First-principles data

At the GAM level, CdHfN₂ in R-3m shows an electron effective mass of 0.17 electron masses. According to PET-OMAD-S (machine-learned potential), LaRu2In2C in P4/mmm has a formation energy of -0.17 eV per atom. At the r2SCAN+D3(BJ) level, NaGeAs in P3m1 shows a formation energy of -0.35 eV per atom. According to HLE16, MgZn₄Te₄Se in I-4 has an electron effective mass of 0.19 electron masses. At the PET-MAD-S 1.6 (machine-learned potential) level, Ga4P3As in P-43m shows a volume of 20.9 Å³ per atom. According to r2SCAN, Ba2SrSnSe3S in Pm (remark: doubtful) has a hole mass (harmonic mean over directions) of 0.538 m_e. According to PBEsol, Mg₄IrRhSn₂ in P-6m2 has an elastic constant C33 of 132.9 GPa, an elastic constant C44 of 40.37 GPa, a Poisson's ratio (Hill average) of 0.305, a longitudinal speed of sound in a polycrystal of 4.716 km/s, a transverse speed of sound in a polycrystal of 2.497 km/s and an elastic Debye temperature of 311.5 K. At the PET-OMAD-S (machine-learned potential) level, Mg₃N₂ in P6₃/mmc shows a bulk modulus of 112 GPa.